Q: What does B1WC give for AlGa2BSb4 (P-42m)?
A: The average volume per atom is 25.4 A^3/atom.

Q: What does r²SCAN give for ZnCsI3 (Cmc21)?
A: The average volume per atom is 45.0 A^3/atom.

Q: What does HSE06 give for ordered Sn0.5Si0.25Ge0.25 (Imm2)?
A: The average volume per atom is 27.8 A^3/atom.

Task: estimate the LDA result for ordered Sn0.25Ge0.75 (Cm).
Answer: average volume per atom 24.6 A^3/atom